Calculated properties

ordered BiSeI0.5Cl0.5 (space group Pmn2_1)
functional: r²SCAN
remark: doubtful: the cell and its end members may not have kept one structure
enthalpy of mixing ΔH_mix from the Pnma end members BiSeI and BiSeCl: 12.90 meV per atom